Calculated properties

[r2SCAN + T-matrix] zinc-blende BP [F-43m], Ru on B's site, charge +1 (remark: not checked against measurements): first (lowest) phonon-scattering resonance frequency, from phase shifts, whether sharp or broad = 4.0 THz